[r2SCAN] amorphous InGaZnO_x (In/Ga/Zn molar ratio 1/3/6), Zn atom (bonded to 4 O; 3.63 Å from the defect) at interstitial H (charge -1; as a hydroxyl; nearest metals Zn at 2.4 Å, Ga at 2.4 Å, Zn at 2.5 Å, Zn at 2.6 Å and Ga at 2.6 Å) (remark: such values missed their lab check; a learned potential made the glass; metals trap two of the electrons, and in HSE06 such forms are almost never as stable as charge +1; includes a lasting rearrangement of the glass): ⁶⁷Zn quadrupolar coupling constant C_Q = -14.4 MHz, electric-field-gradient (EFG) asymmetry η = 0.58
[LAK on r²SCAN geometries] amorphous InGaZnO4 of low density (5.53 g/cm³), Zn atom (bonded to 3 O and 1 H; to 3 O without the defect; 1.68 Å from the defect) at two interstitial H from a split H2 (charge 0; as one H on metal and a hydroxyl; the metals nearest to either H are Zn at 1.7 Å, Zn at 1.7 Å, Zn at 2.3 Å, Ga at 2.4 Å and Ga at 2.6 Å) (remark: such values missed their lab check; a learned potential made the glass): ⁶⁷Zn quadrupolar coupling constant C_Q = -10.5 MHz
[HSE06 on r²SCAN geometries] amorphous InGaZnO_x (In/Ga/Zn molar ratio 1/1/4), Zn atom (bonded to 5 O; to 4 O without the defect; 2.55 Å from the defect) at interstitial H (charge -1; as a hydroxyl; nearest metals Zn at 2.3 Å, Zn at 2.5 Å, Zn at 2.5 Å, Zn at 2.6 Å and Zn at 2.9 Å) (remark: such values missed their lab check; a learned potential made the glass; metals trap two of the electrons, and in HSE06 such forms are almost never as stable as charge +1; includes a lasting rearrangement of the glass): ⁶⁷Zn quadrupolar coupling constant C_Q = 18.7 MHz
[r2SCAN] amorphous In-Zn oxide (In:Zn = 1:1), Zn atom (bonded to 4 O; 2.82 Å from the defect) at interstitial H (charge -1; as a hydroxyl; nearest metals In at 2.5 Å, In at 2.5 Å, In at 2.7 Å, Zn at 2.8 Å and In at 2.9 Å) (remark: such values missed their lab check; a learned potential made the glass; it may ionize in a larger cell; metals trap two of the electrons, and in HSE06 such forms are almost never as stable as charge +1; the sign means little, as η is near 1): ⁶⁷Zn quadrupolar coupling constant C_Q = 18.4 MHz, electric-field-gradient (EFG) asymmetry η = 0.90
[HSE06 on r²SCAN geometries] amorphous In-Ga-Zn oxide (In:Ga:Zn = 3:2:1), Zn atom (bonded to 5 O; 2.64 Å from the defect) at an O vacancy holding one H (charge -1; as H on metal; the missing O was bonded to 1 In, 2 Ga and 1 Zn; nearest metals Ga at 1.8 Å, In at 1.9 Å, Ga at 2.3 Å, Zn at 2.3 Å and Ga at 3.5 Å) (remark: such values missed their lab check; a learned potential made the glass; metals trap two of the electrons, and in HSE06 such forms are almost never as stable as charge +1): ⁶⁷Zn quadrupolar coupling constant C_Q = 13.7 MHz
[r2SCAN] amorphous Ga-Zn-O with Ga:Zn = 1:1, Zn atom (bonded to 4 O; 3.02 Å from the defect) at an O vacancy (charge 0; the missing O was bonded to 1 Ga and 3 Zn; nearest metals Zn at 1.6 Å, Ga at 1.6 Å, Zn at 1.8 Å, Ga at 3.0 Å and Zn at 3.0 Å) (remark: such values missed their lab check; a learned potential made the glass): ⁶⁷Zn quadrupolar coupling constant C_Q = 23.5 MHz, electric-field-gradient (EFG) asymmetry η = 0.67
[r2SCAN] amorphous InGaZnO_x (In/Ga/Zn molar ratio 1/3/2), Zn atom (neighbours O at 1.91, 2.01, 2.07 and 2.08 Å; nearest metal Ga at 3.08 Å; 2.51 Å from the defect) at interstitial H (charge +1; as a hydroxyl; nearest metals Zn at 2.5 Å, Zn at 2.5 Å, In at 2.6 Å, In at 2.7 Å and In at 2.8 Å) (remark: such values missed their lab check; a learned potential made the glass): ⁶⁷Zn quadrupolar coupling constant C_Q = -17.2 MHz, electric-field-gradient (EFG) asymmetry η = 0.76
[LAK on r²SCAN geometries] amorphous In-Zn-O with In:Zn = 1:5, Zn atom (bonded to 4 O; 2.81 Å from the defect) at interstitial H (charge +1; as a hydroxyl; nearest metals Zn at 2.4 Å, Zn at 2.6 Å, Zn at 2.6 Å, Zn at 2.8 Å and Zn at 2.9 Å) (remark: such values missed their lab check; a learned potential made the glass; includes a lasting rearrangement of the glass): ⁶⁷Zn quadrupolar coupling constant C_Q = 21.6 MHz
[HSE06 on r²SCAN geometries] amorphous InGaZnO_x (In/Ga/Zn molar ratio 2/1/3), Zn atom (bonded to 4 O; 2.40 Å from the defect) at an O vacancy (charge +2; the missing O was bonded to 2 Ga and 2 Zn; nearest metals Ga at 1.9 Å, Zn at 2.4 Å, Ga at 2.4 Å, Zn at 2.5 Å and Zn at 3.6 Å) (remark: such values missed their lab check; a learned potential made the glass; includes a lasting rearrangement of the glass): ⁶⁷Zn quadrupolar coupling constant C_Q = -22.2 MHz
[HSE06 on r²SCAN geometries] amorphous Ga-Zn-O with Ga:Zn = 5:1, Zn atom (bonded to 5 O at 1.92 to 2.22 Å), sample 3, generated by quenching, no defect introduced (remark: such values missed their lab check; a learned potential made the glass): ⁶⁷Zn quadrupolar coupling constant C_Q = -20.6 MHz
[HSE06 on r²SCAN geometries] amorphous Ga-Zn-O with Ga:Zn = 1:5, Zn atom (with a share of the trapped electrons; neighbours O at 1.89, 1.97 and 2.18 Å; nearest metal Zn at 2.40 Å; 2.2 Å from the defect) at an O vacancy holding one H (charge -1; as H on metal; the missing O was bonded to 1 Ga and 3 Zn; nearest metals Zn at 1.6 Å, Zn at 2.2 Å, Zn at 2.2 Å, Ga at 2.3 Å and Zn at 3.3 Å) (remark: such values missed their lab check; a learned potential made the glass; it may ionize in a larger cell; metals trap two of the electrons, and in HSE06 such forms are almost never as stable as charge +1): ⁶⁷Zn quadrupolar coupling constant C_Q = 33.3 MHz, electric-field-gradient (EFG) asymmetry η = 0.62
[r2SCAN] amorphous Ga-Zn-O with Ga:Zn = 1:2, Zn atom (bonded to 4 O; 3.45 Å from the defect) at interstitial H (charge +1; as a hydroxyl; nearest metals Zn at 2.4 Å, Zn at 2.4 Å, Zn at 2.4 Å, Ga at 2.6 Å and Zn at 2.8 Å) (remark: such values missed their lab check; a learned potential made the glass; includes a lasting rearrangement of the glass; the sign means little, as η is near 1): ⁶⁷Zn quadrupolar coupling constant C_Q = -10.9 MHz, electric-field-gradient (EFG) asymmetry η = 0.98
[r2SCAN] amorphous In-Ga-Zn oxide (In:Ga:Zn = 3:1:2), Zn atom (bonded to 4 O; 3.65 Å from the defect) at interstitial H (charge -1; as H on metal; nearest metals Zn at 1.6 Å, Zn at 1.8 Å, Zn at 3.0 Å, Zn at 3.6 Å and Ga at 3.7 Å) (remark: such values missed their lab check; a learned potential made the glass; usually not the lowest form at this charge; includes a lasting rearrangement of the glass): ⁶⁷Zn quadrupolar coupling constant C_Q = 12.9 MHz, electric-field-gradient (EFG) asymmetry η = 0.68
[HSE06 on r²SCAN geometries] amorphous InGaZnO_x (In/Ga/Zn molar ratio 5/1/6), Zn atom (bonded to 4 O; 3.55 Å from the defect) at interstitial H (charge -1; as H on metal; nearest metals Zn at 1.7 Å, In at 1.9 Å, Zn at 2.2 Å, Zn at 3.3 Å and In at 3.5 Å) (remark: such values missed their lab check; a learned potential made the glass; usually not the lowest form at this charge): ⁶⁷Zn quadrupolar coupling constant C_Q = -19.9 MHz
[r2SCAN] amorphous In-Zn-O with In:Zn = 2:1, Zn atom (bonded to 4 O; 3.92 Å from the defect) at an O vacancy (charge 0; the missing O was bonded to 3 In and 1 Zn; nearest metals In at 1.7 Å, In at 2.2 Å, Zn at 2.3 Å, In at 2.7 Å and Zn at 3.4 Å) (remark: such values missed their lab check; a learned potential made the glass; it may ionize in a larger cell): ⁶⁷Zn quadrupolar coupling constant C_Q = 24.3 MHz, electric-field-gradient (EFG) asymmetry η = 0.41
[HSE06 on r²SCAN geometries] amorphous InGaZnO_x (In/Ga/Zn molar ratio 3/1/1), Zn atom (bonded to 4 O; 2.90 Å from the defect) at an O vacancy (charge +2; the missing O was bonded to 3 In and 1 Zn; nearest metals In at 2.2 Å, In at 2.4 Å, Zn at 2.7 Å, In at 2.7 Å and Zn at 2.9 Å) (remark: such values missed their lab check; a learned potential made the glass): ⁶⁷Zn quadrupolar coupling constant C_Q = 20.8 MHz
[HSE06 on r²SCAN geometries] amorphous In-Zn-O with In:Zn = 1:3, Zn atom (bonded to 5 O at 2.01 to 2.30 Å), sample 6, generated by quenching, no defect introduced (remark: such values missed their lab check; a learned potential made the glass): ⁶⁷Zn quadrupolar coupling constant C_Q = -14.7 MHz
[LAK on r²SCAN geometries] amorphous InGaZnO_x (In/Ga/Zn molar ratio 5/1/3), Zn atom (bonded to 4 O; 2.97 Å from the defect) at an O vacancy holding one H (charge -1; as H on metal; the missing O was bonded to 2 In and 2 Zn; nearest metals In at 1.7 Å, In at 2.0 Å, Zn at 2.3 Å, Zn at 2.9 Å and Ga at 3.6 Å) (remark: such values missed their lab check; a learned potential made the glass; it may ionize in a larger cell; metals trap two of the electrons, and in HSE06 such forms are almost never as stable as charge +1): ⁶⁷Zn quadrupolar coupling constant C_Q = -24.9 MHz
[r2SCAN] amorphous In-Zn-O with In:Zn = 1:2, Zn atom (neighbours O at 1.93, 1.94, 2.01 and 2.05 Å; nearest metal Zn at 2.85 Å; 2.39 Å from the defect) at interstitial H (charge +1; as a hydroxyl; nearest metals Zn at 2.4 Å, Zn at 2.4 Å, Zn at 2.5 Å, Zn at 2.6 Å and In at 2.8 Å) (remark: such values missed their lab check; a learned potential made the glass; the sign means little, as η is near 1): ⁶⁷Zn quadrupolar coupling constant C_Q = -22.8 MHz, electric-field-gradient (EFG) asymmetry η = 0.94
[r2SCAN] amorphous InGaZnO_x (In/Ga/Zn molar ratio 1/1/2), Zn atom (with a share of the trapped electrons; neighbours O at 1.96, 1.96 and 2.19 Å; nearest metal Ga at 2.51 Å; 1.58 Å from the defect) at an O vacancy holding one H (charge -1; as H on metal; the missing O was bonded to 1 Ga and 2 Zn; nearest metals Zn at 1.6 Å, Ga at 1.7 Å, Zn at 2.1 Å, Zn at 3.2 Å and Ga at 3.3 Å) (remark: such values missed their lab check; a learned potential made the glass; it may ionize in a larger cell; metals trap two of the electrons, and in HSE06 such forms are almost never as stable as charge +1): ⁶⁷Zn quadrupolar coupling constant C_Q = 20.9 MHz, electric-field-gradient (EFG) asymmetry η = 0.20
[HSE06 on r²SCAN geometries] amorphous InGaZnO_x (In/Ga/Zn molar ratio 1/4/1), Zn atom (bonded to 4 O at 1.87 to 2.12 Å), sample 4, generated by quenching, no defect introduced (remark: such values missed their lab check; a learned potential made the glass): ⁶⁷Zn quadrupolar coupling constant C_Q = 29.4 MHz
[r2SCAN] amorphous Ga-Zn oxide (Ga:Zn = 2:1), Zn atom (bonded to 4 O at 1.96 to 2.05 Å), defect-free, quenched sample 4 (remark: such values missed their lab check; a learned potential made the glass; the sign means little, as η is near 1): ⁶⁷Zn quadrupolar coupling constant C_Q = -17.1 MHz, electric-field-gradient (EFG) asymmetry η = 0.98
[LAK on r²SCAN geometries] amorphous In-Ga-Zn oxide (In:Ga:Zn = 2:1:2), Zn atom (bonded to 4 O; 3.29 Å from the defect) at two interstitial H from a split H2 (charge 0; as one H on metal and a hydroxyl; the metals nearest to either H are Zn at 1.6 Å, In at 2.7 Å, In at 2.8 Å, Zn at 2.8 Å and In at 3.1 Å) (remark: such values missed their lab check; a learned potential made the glass): ⁶⁷Zn quadrupolar coupling constant C_Q = -19.1 MHz
[HSE06 on r²SCAN geometries] amorphous InGaZnO_x (In/Ga/Zn molar ratio 1/2/1), Zn atom (neighbours O at 1.97, 1.97, 2.03 and 2.07 Å; nearest metal Ga at 2.78 Å; 2.9 Å from the defect) at interstitial H (charge +1; as a hydroxyl; nearest metals Ga at 2.5 Å, Ga at 2.5 Å, Zn at 2.9 Å, In at 3.0 Å and In at 3.9 Å) (remark: such values missed their lab check; a learned potential made the glass): ⁶⁷Zn quadrupolar coupling constant C_Q = -21.2 MHz, electric-field-gradient (EFG) asymmetry η = 0.79
[r2SCAN] amorphous InGaZnO_x (In/Ga/Zn molar ratio 4/2/3), Zn atom (bonded to 4 O; 3.22 Å from the defect) at an O vacancy (charge +2; the missing O was bonded to 4 In; nearest metals In at 2.3 Å, In at 2.5 Å, In at 2.6 Å, Zn at 3.2 Å and In at 3.4 Å) (remark: such values missed their lab check; a learned potential made the glass): ⁶⁷Zn quadrupolar coupling constant C_Q = -31.2 MHz, electric-field-gradient (EFG) asymmetry η = 0.71